amorphous InGaZnO4 of low density (5.24 g/cm³), O atom (bonded to 2 Ga and 1 Zn; 2.97 Å from the defect) at an O vacancy (charge +2; the missing O was bonded to 2 Ga and 1 Zn; nearest metals Zn at 2.8 Å, Ga at 3.0 Å, Ga at 3.1 Å, Ga at 3.1 Å and Zn at 3.1 Å) by HSE06 on r2SCAN geometries (remark: such values missed their lab check; a learned potential made the glass; includes a lasting rearrangement of the glass) -> ¹⁷O quadrupole coupling constant (C_Q) 4.53 MHz
amorphous In-Ga-Zn-O (In:Ga:Zn = 1:1:2), Ga atom (bonded to 4 O at 1.82 to 1.88 Å), defect-free, melt-quenched sample 6 by HSE06 on r2SCAN geometries (remark: such values missed their lab check; a learned potential made the glass) -> C_Q(⁷¹Ga) -13.7 MHz
Ba:ZrO2 in the antipolar Pbca phase, 3.12 cation% Ba, with compensating V_O on 1.56% of O sites, on a (111) polar-phase template at -1% epitaxial strain, in its own energetically favored orientation, one Zr31BaO63 quasirandom configuration by DFT (LDA) (remark: not checked against measurements) -> film energy relative to the polar orthorhombic phase (Pca2_1) film -18.5 meV per formula unit
gas-phase reaction SiCl2(OH2) → SiCl2 + H2O by a collision-limit estimate on CCSD(T)//PBE0-D3(BJ) (remark: not checked against measurements) -> log₁₀ of the upper-bound high-pressure-limit rate coefficient in s⁻¹ at 200 °C 12.5
fcc copper, substitutional Zr by RPBE (remark: the same calculation in PBEsol missed its lab check) -> Ω_rel 11.9 Å^3, rate of change of formation energy with (111) in-plane biaxial tensile strain -121 meV/%, strain coefficient of the formation energy for uniaxial stress along [100], tension positive -17 meV/%
OH/H-terminated Si(100)-(2×1) (one of each per dimer, all OH on the same side of the dimer row), B atom (bonded to 3 H, and to O of the surface) of intact adsorbed BH3, adsorbed at a surface density of 0.85 × 10¹⁴ per cm² by PBEsol ΔSCF on r2SCAN+rVV10 geometries (remark: not checked against measurements) -> ΔBE(B 1s) vs. gas-phase BH3 (reference B bonded to 3 H) -4.56 eV
loss of one H atom from adsorbed N(CH3)2 to the Ir(111) surface, leaving CH3NCH2* and H* by optB88-vdW//rev-vdW-DF2 (remark: the same calculation in rev-vdW-DF2 missed its lab check) -> activation energy (Ea) relative to the adsorbed reactant state 0.48 eV
gas-phase dissociative ionization e⁻ + Ge(OH)(acac) → Ge(acac)⁺ + OH + 2 e⁻, acac: acetylacetonato by r2SCAN-D4//ωB97X-D3(BJ) (remark: not checked against measurements) -> Eth (thermochemical, 0 K) 9.86 eV